Crystal; System; Method; Remark; Result
isolated Y⁰–Nb⁰ atom pair; lowest electronic state found, head-on collision, vs. center-of-mass energy; scalar-relativistic ωB97M-V; not checked against measurements; "distance of closest approach at 1000 eV 0.652 angstrom; distance of closest approach at 3000 eV 0.4659 angstrom"
isolated Al⁰–Sc⁰ atom pair; lowest electronic state found, head-on collision, vs. center-of-mass energy; scalar-relativistic LDA; not checked against measurements; "distance of closest approach at 1 eV 1.872 angstrom; distance of closest approach at 3 eV 1.710 angstrom; distance of closest approach at 10 eV 1.446 angstrom; distance of closest approach at 30 eV 1.198 angstrom; distance of closest approach at 100 eV 0.923 angstrom; distance of closest approach at 300 eV 0.644 angstrom"
an isolated pair of neutral Cl and Cd atoms; lowest electronic state found, head-on collision, by centre-of-mass energy; scalar-relativistic Hartree-Fock; not checked against measurements; "distance of closest approach at 1000 eV 0.574 angstrom; distance of closest approach at 3000 eV 0.3889 angstrom"
isolated He⁰–Zr⁰ atom pair; lowest electronic state found, head-on collision, vs. center-of-mass energy; scalar-relativistic Hartree-Fock; not checked against measurements; "distance of closest approach at 1000 eV 0.2561 angstrom; distance of closest approach at 3000 eV 0.1446 angstrom"
isolated V⁰–Hf⁰ atom pair; lowest electronic state found, head-on collision, vs. center-of-mass energy; scalar-relativistic PBE0; not checked against measurements; "distance of closest approach at 300 eV 0.833 angstrom; distance of closest approach at 1000 eV 0.619 angstrom; distance of closest approach at 3000 eV 0.4451 angstrom"
isolated Mn⁰–Ni⁰ atom pair; lowest electronic state found, head-on collision, vs. center-of-mass energy; scalar-relativistic CCSD(T); not checked against measurements; "distance of closest approach at 30 eV 1.158 angstrom; distance of closest approach at 100 eV 0.920 angstrom; distance of closest approach at 300 eV 0.712 angstrom; distance of closest approach at 3000 eV 0.3649 angstrom"
isolated Zr⁰–Sn⁰ atom pair; lowest electronic state found, head-on collision, vs. center-of-mass energy; scalar-relativistic ωB97M-V; not checked against measurements; "distance of closest approach at 1000 eV 0.699 angstrom; distance of closest approach at 3000 eV 0.4937 angstrom"
isolated Te⁰–Tl⁰ atom pair; lowest electronic state found, head-on collision, vs. center-of-mass energy; scalar-relativistic r2SCAN; "not checked against measurements; lacks spin-orbit coupling, which matters here"; "distance of closest approach at 1 eV 2.080 angstrom; distance of closest approach at 3 eV 1.988 angstrom; distance of closest approach at 10 eV 1.803 angstrom; distance of closest approach at 30 eV 1.573 angstrom; distance of closest approach at 100 eV 1.292 angstrom"
an isolated pair of neutral Ca and Bi atoms; lowest electronic state found, head-on collision, by centre-of-mass energy; scalar-relativistic MP2; "not checked against measurements; lacks spin-orbit coupling, which matters here; less sure, as one determinant describes the pair poorly"; distance of closest approach at 1 eV 2.401 angstrom
isolated B⁰–Te⁰ atom pair; lowest electronic state found, head-on collision, vs. center-of-mass energy; scalar-relativistic r2SCAN; not checked against measurements; "distance of closest approach at 1 eV 1.505 angstrom; distance of closest approach at 3 eV 1.450 angstrom; distance of closest approach at 10 eV 1.321 angstrom; distance of closest approach at 30 eV 1.126 angstrom; distance of closest approach at 100 eV 0.851 angstrom; distance of closest approach at 300 eV 0.622 angstrom"
an isolated pair of neutral K and V atoms; lowest electronic state found, head-on collision, by centre-of-mass energy; scalar-relativistic PBE0; not checked against measurements; "distance of closest approach at 1 eV 2.150 angstrom; distance of closest approach at 3 eV 1.836 angstrom; distance of closest approach at 10 eV 1.521 angstrom; distance of closest approach at 30 eV 1.243 angstrom; distance of closest approach at 100 eV 0.940 angstrom; distance of closest approach at 300 eV 0.709 angstrom"
an isolated pair of neutral Pd and Os atoms; lowest electronic state found, head-on collision, by centre-of-mass energy; scalar-relativistic ωB97M-V; "not checked against measurements; lacks spin-orbit coupling, which matters here"; "distance of closest approach at 1 eV 1.936 angstrom; distance of closest approach at 3 eV 1.841 angstrom; distance of closest approach at 10 eV 1.656 angstrom; distance of closest approach at 30 eV 1.436 angstrom; distance of closest approach at 100 eV 1.185 angstrom"
an isolated pair of neutral Mo and La atoms; lowest electronic state found, head-on collision, by centre-of-mass energy; scalar-relativistic Hartree-Fock; not checked against measurements; distance of closest approach at 3000 eV 0.514 angstrom
isolated He⁰–Rh⁰ atom pair; lowest electronic state found, head-on collision, vs. center-of-mass energy; scalar-relativistic LDA; not checked against measurements; "distance of closest approach at 1 eV 1.353 angstrom; distance of closest approach at 3 eV 1.228 angstrom; distance of closest approach at 10 eV 1.041 angstrom; distance of closest approach at 30 eV 0.843 angstrom; distance of closest approach at 100 eV 0.619 angstrom; distance of closest approach at 300 eV 0.4397 angstrom"
isolated As⁰–Tc⁰ atom pair; lowest electronic state found, head-on collision, vs. center-of-mass energy; scalar-relativistic CCSD(T); "not checked against measurements; less sure, as one determinant describes the pair poorly"; distance of closest approach at 100 eV 1.107 angstrom
isolated Ar⁰–Ta⁰ atom pair; lowest electronic state found, head-on collision, vs. center-of-mass energy; scalar-relativistic MP2; "not checked against measurements; lacks spin-orbit coupling, which matters here"; "distance of closest approach at 1 eV 2.257 angstrom; distance of closest approach at 3 eV 1.967 angstrom; distance of closest approach at 10 eV 1.666 angstrom; distance of closest approach at 30 eV 1.383 angstrom; distance of closest approach at 100 eV 1.080 angstrom"
isolated Cu⁰–Sn⁰ atom pair; lowest electronic state found, head-on collision, vs. center-of-mass energy; scalar-relativistic ωB97M-V; not checked against measurements; "distance of closest approach at 1 eV 1.875 angstrom; distance of closest approach at 3 eV 1.773 angstrom; distance of closest approach at 10 eV 1.585 angstrom; distance of closest approach at 30 eV 1.358 angstrom; distance of closest approach at 100 eV 1.102 angstrom; distance of closest approach at 300 eV 0.868 angstrom"
an isolated pair of neutral S and Cr atoms; lowest electronic state found, head-on collision, by centre-of-mass energy; scalar-relativistic CCSD(T); not checked against measurements; "distance of closest approach at 1 eV 1.606 angstrom; distance of closest approach at 3 eV 1.530 angstrom; distance of closest approach at 10 eV 1.374 angstrom; distance of closest approach at 30 eV 1.167 angstrom; distance of closest approach at 100 eV 0.908 angstrom; distance of closest approach at 300 eV 0.694 angstrom"
isolated Mg⁰–Pb⁰ atom pair; lowest electronic state found, head-on collision, vs. center-of-mass energy; scalar-relativistic r2SCAN; "not checked against measurements; lacks spin-orbit coupling, which matters here"; "distance of closest approach at 1 eV 2.098 angstrom; distance of closest approach at 3 eV 1.930 angstrom; distance of closest approach at 10 eV 1.651 angstrom; distance of closest approach at 30 eV 1.359 angstrom; distance of closest approach at 100 eV 1.060 angstrom"
isolated Cl⁰–Bi⁰ atom pair; lowest electronic state found, head-on collision, vs. center-of-mass energy; scalar-relativistic LDA; not checked against measurements; "distance of closest approach at 300 eV 0.872 angstrom; distance of closest approach at 1000 eV 0.627 angstrom; distance of closest approach at 3000 eV 0.4369 angstrom"
an isolated pair of neutral H and Fe atoms; lowest electronic state found, head-on collision, by centre-of-mass energy; scalar-relativistic ωB97M-V; not checked against measurements; "distance of closest approach at 1 eV 1.060 angstrom; distance of closest approach at 3 eV 0.973 angstrom; distance of closest approach at 10 eV 0.807 angstrom; distance of closest approach at 30 eV 0.618 angstrom; distance of closest approach at 100 eV 0.4268 angstrom; distance of closest approach at 300 eV 0.2822 angstrom"
isolated Sn⁰–Pt⁰ atom pair; lowest electronic state found, head-on collision, vs. center-of-mass energy; scalar-relativistic LDA; not checked against measurements; "distance of closest approach at 1000 eV 0.756 angstrom; distance of closest approach at 3000 eV 0.557 angstrom"
isolated B⁰–As⁰ atom pair; lowest electronic state found, head-on collision, vs. center-of-mass energy; scalar-relativistic MP2; not checked against measurements; "distance of closest approach at 1 eV 1.400 angstrom; distance of closest approach at 3 eV 1.334 angstrom; distance of closest approach at 10 eV 1.193 angstrom; distance of closest approach at 30 eV 0.994 angstrom; distance of closest approach at 100 eV 0.735 angstrom; distance of closest approach at 300 eV 0.531 angstrom"
isolated P⁰–Sb⁰ atom pair; lowest electronic state found, head-on collision, vs. center-of-mass energy; scalar-relativistic CCSD(T); "not checked against measurements; less sure, as one determinant describes the pair poorly; the basis may hold a barely bound electron too tightly"; distance of closest approach at 3000 eV 0.3812 angstrom
isolated Kr⁰–Nb⁰ atom pair; lowest electronic state found, head-on collision, vs. center-of-mass energy; scalar-relativistic Hartree-Fock; not checked against measurements; "distance of closest approach at 1000 eV 0.637 angstrom; distance of closest approach at 3000 eV 0.4583 angstrom"
isolated P⁰–Lu⁰ atom pair; lowest electronic state found, head-on collision, vs. center-of-mass energy; scalar-relativistic CCSD(T); "not checked against measurements; less sure, as one determinant describes the pair poorly"; distance of closest approach at 30 eV 1.309 angstrom
isolated Ti⁰–Zr⁰ atom pair; lowest electronic state found, head-on collision, vs. center-of-mass energy; scalar-relativistic r2SCAN; "not checked against measurements; r2SCAN's free Ti atom has a configuration that isn't the lowest in CCSD(T); r2SCAN's free Zr atom has a configuration that isn't the lowest in CCSD(T)"; "distance of closest approach at 1 eV 1.678 angstrom; distance of closest approach at 3 eV 1.604 angstrom; distance of closest approach at 10 eV 1.460 angstrom; distance of closest approach at 30 eV 1.274 angstrom; distance of closest approach at 100 eV 1.031 angstrom; distance of closest approach at 300 eV 0.805 angstrom"
an isolated pair of neutral Nb and Ta atoms; lowest electronic state found, head-on collision, by centre-of-mass energy; scalar-relativistic CCSD(T); "not checked against measurements; lacks spin-orbit coupling, which matters here"; "distance of closest approach at 1 eV 1.688 angstrom; distance of closest approach at 3 eV 1.640 angstrom; distance of closest approach at 10 eV 1.527 angstrom; distance of closest approach at 30 eV 1.367 angstrom; distance of closest approach at 100 eV 1.146 angstrom"
isolated S⁰–I⁰ atom pair; lowest electronic state found, head-on collision, vs. center-of-mass energy; scalar-relativistic Hartree-Fock; not checked against measurements; "distance of closest approach at 1000 eV 0.585 angstrom; distance of closest approach at 3000 eV 0.3919 angstrom"
isolated In⁰–Hf⁰ atom pair; lowest electronic state found, head-on collision, vs. center-of-mass energy; scalar-relativistic PBE0; "not checked against measurements; lacks spin-orbit coupling, which matters here"; "distance of closest approach at 1 eV 2.195 angstrom; distance of closest approach at 3 eV 2.050 angstrom; distance of closest approach at 10 eV 1.803 angstrom; distance of closest approach at 30 eV 1.531 angstrom; distance of closest approach at 100 eV 1.226 angstrom"
isolated Na⁰–Cs⁰ atom pair; lowest electronic state found, head-on collision, vs. center-of-mass energy; scalar-relativistic LDA; not checked against measurements; distance of closest approach at 1000 eV 0.524 angstrom
isolated Sr⁰–Y⁰ atom pair; lowest electronic state found, head-on collision, vs. center-of-mass energy; scalar-relativistic r2SCAN; not checked against measurements; "distance of closest approach at 1 eV 2.434 angstrom; distance of closest approach at 3 eV 2.149 angstrom; distance of closest approach at 10 eV 1.811 angstrom; distance of closest approach at 30 eV 1.513 angstrom; distance of closest approach at 100 eV 1.188 angstrom; distance of closest approach at 300 eV 0.907 angstrom"